Lead-site arsenic in tetragonal Ca2Au2Pb (space group P4/mbm) (1/6 substitution) was studied in revPBE+D3(BJ), where its DOS near E_F (about ±0.4 eV) equals 0.397 states/eV per atom.